We ran DFT-r2SCAN on a neutral Ge vacancy (site 3 of 3) in Ge3 Nb2 Si5 W2 (Pmm2) (24-atom host supercell) and found that its electronic density of states near the Fermi level (within about 0.4 eV) is 0.373 states/eV per atom.

We ran optB88-vdW on a neutral Si vacancy in Zr3Co4Ge2Si2 (Immm) (33-atom cell) and found that its electronic density of states near the Fermi level (within about 0.4 eV) is 0.747 states/eV per atom.

When Cl4 Cs2 I2 Ir1 (I4/mmm) is calculated with DFT (LDA), the electronic density of states near the Fermi level (within about 0.4 eV) is 0.886 states/eV per atom, the spin polarization ratio near the Fermi energy is -10.43 % and the largest local spin magnetic moment μ_spin is 0.332 μB.

When a neutral Pd vacancy (site 3 of 3) in Pd-Cu compound Pd5Cu3 (Cmmm) (32-atom host supercell) is calculated with DFT-HSE06, the electronic density of states near the Fermi level (within about 0.4 eV) is 0.496 states/eV per atom.

When Ti substituting for Hf in HfNb3WC5 (R3m) (1 in 4) is calculated with HISS (remark: doubtful: the cells may differ in a second way, such as a distortion that only some of them made, so their differences needn't come from the stated change), the electronic density of states near the Fermi level (within about 0.4 eV) is 0.246 states/eV per atom.

When S substituting for Se in Ba2Ag2NiO2Se2 (I4/mmm) (1 in 8) is calculated with DFT-r2SCAN, the electronic density of states near the Fermi level (within about 0.4 eV) is 0.160 states/eV per atom, the spin polarization ratio near the Fermi energy is -48.75 % and the largest local spin magnetic moment μ_spin is 1.619 μB.

We ran DFT-r2SCAN on a substitutional Fe impurity at the Ni site in Ta-Ni compound Ta3Ni (Pm-3n) (1 of 8 replaced) and found that its electronic density of states near the Fermi level (within about 0.4 eV) is 0.870 states/eV per atom.

When a neutral Te vacancy (next to 1 Ga and 5 In) in Ga1 In2 Se1 Te2 (I4mm) (30-atom host supercell) is calculated with DFT-HSE06, the electronic density of states near the Fermi level (within about 0.4 eV) is 0.277 states/eV per atom.